The (001) surface of LaGe [Pnma] was studied in RPBE, where its RPBE ΔE_ads(*H) equals -0.299 eV, its DFT-RPBE CO adsorption energy equals -0.85 eV and its ΔE_H* − ΔE_CO* from RPBE equals 0.55 eV.
AlTc3Y2(0001) [R-3m] was studied in RPBE, where its RPBE ΔE_ads(*H) equals -0.40 eV, its RPBE ΔE_ads(*S) equals -2.86 eV and its RPBE adsorption energy difference E_ads(H) − E_ads(S) equals 2.46 eV.
Within RPBE, NNi2(110) [P4/mmm] is found to have a RPBE ΔE_ads(*H) of -0.25 eV, a RPBE ΔE_ads(*S) of -0.597 eV and a RPBE adsorption energy difference E_ads(H) − E_ads(S) of 0.35 eV.